At the DFT (PBEsol) level, wurtzite SiGe shows a directional harmonic mean hole mass ⟨1/mh*⟩⁻¹ of 0.173 m_0.
According to DFT (PBE), As substituting for Se in Mg2SnZn3S3Se3 [P31m] (1 in 9) has a calculated largest energy gap near the Fermi level of 0.287 eV and a calculated occupied-unoccupied gap of 0.000 eV.
At the DFT (PBE) level, a neutral Cd-on-Na antisite in Na2Li4CdCl8 [I4/mmm] (30-atom cell) shows a mean outward displacement of first-shell atoms from the defect site of 0.086 Å and a max. displacement of host atoms of 0.726 Å.
At the optB88-vdW level, the point defect Ag_Au⁰ (next to 6 Ag and 6 Au) in In₂Ag₃Au₃ [P2, no. 3] (32-atom cell) shows a DOS near EF (about ±0.4 eV) of 0.296 states/eV per atom.
At the r2SCAN meta-GGA level, the point defect Ta_Zr⁰ in ZrTa₂HfSi₄ [Pmm2, no. 25] (32-atom cell) shows a DOS near EF (about ±0.4 eV) of 0.422 states/eV per atom.
At the SevenNet-l3i5 (machine-learned potential) level, the point defect Cu_Mg in AlGaMgO₄ [Imma, no. 74] (1 in 4) shows a substitutional energy of 5.01 eV.
According to PBE+D3(BJ), a sheet of PtPBr [P3m1] (1 layer) (remark: doubtful) has an electron affinity of 4.45 eV.
According to HSE06@PBE, the tetragonal zinc difluoride(110) surface (6.7 Å film) has an electron affinity of 4.62 eV.
According to r2SCAN meta-GGA, the (001) surface of Ta2NbGe6 [C222] (20.4 Å film) has a workfunction of 4.44 eV.
At the PBEsol+D3 level, the point defect Ga_Zn in ZnHgTe₂ [R3m, no. 160] (1 in 7) (remark: doubtful: it includes the strain energy of another functional's geometry) shows a substitutional energy of 0.77 eV.
At the PBE+D3(BJ) level, ReMo₃S₈ [Pmm2, no. 25] shows a DOS near EF (about ±0.4 eV) of 0.241 states/eV per atom.
At the PBE+D3 level, a nanosheet of silver tetrachloroaluminate (AgAlCl₄) [C2/m, no. 12] (2 layers) shows an ionization potential of 6.46 eV.
At the DFT (PBEsol) level, Y₃LaN₄ [Pm-3m, no. 221] shows a ΔEf of -1.69 eV/atom.
According to DFT-LDA, the (110) surface of ZrTiN2 [P4/mmm] (8.8 Å film) has a workfunction of 2.79 eV.
According to r2SCAN meta-GGA, the (11-20) surface of Y2Sc2Si3 [P-6m2] (9.4 Å film) has a specific surface energy of 1.10 J m⁻².
According to r2SCAN meta-GGA, the CrB-type nickel monoboride(001) surface (5.9 Å film) (remark: doubtful: it includes the strain energy of another functional's geometry) has a specific surface energy of 2.66 J m⁻².
At the DFT (PBEsol) level, Zn₆La₂Ge₃ [P-62m, no. 189] shows a DOS near EF (about ±0.4 eV) of 0.174 states/eV per atom.
According to DFT (PBE), a neutral N vacancy (site 1 of 2) in Hf4AlN3 [P63/mmc] (48-atom cell, from the pure elements) has a defect formation energy of 3.75 eV.
At the DFT (PBEsol) level, Cd₃GeS₄ [R3m, no. 160] shows an atomic volume of 19.8 Å^3/atom.
At the DFT (PBE) level, BiCuOTe [P4/nmm, no. 129] shows a DOS near EF (about ±0.4 eV) of 0.139 states/eV per atom.
According to AM05, AlBN₂ [Pmc2₁, no. 26] has a ΔEf of -1.26 eV/atom.
At the PET-OMat-S (machine-learned potential) level, a neutral S vacancy in WMoSSe3 [P3m1] (24-atom cell, from the pure elements) (remark: doubtful: it includes the strain energy of another functional's geometry) shows a defect formation energy of 3.23 eV.
According to PET-OMat-S (machine-learned potential), the point defect Va_Fe⁰ in Co₃Fe [P4/mmm, no. 123] (32-atom cell, Co-rich) has a defect formation energy of 1.80 eV.
According to DFT (PBEsol), BiAs₇ [R3m, no. 160] has an atomic volume of 23.3 Å^3/atom.